(10-10)-oriented ZrN surface [P6_3/mmc, hexagonal], 11.1 Å thick film
functional: LDA
work function: 3.60 eV
experimental value: ZrN (Fm-3m): work function 3.9 eV